First-principles data

ordered Hf2Sn0.5Ge0.5N (space group P-6m2)
functional: r2SCAN
density of states at the Fermi energy including spin-orbit interaction: 0.37 per eV per atom

TaAl14 (space group P4_2/mnm)
functional: r2SCAN
density of states at the Fermi energy including spin-orbit interaction: 0.36 per eV per atom
cohesive energy per atom with spin-orbit coupling (SOC): 3.85 eV/atom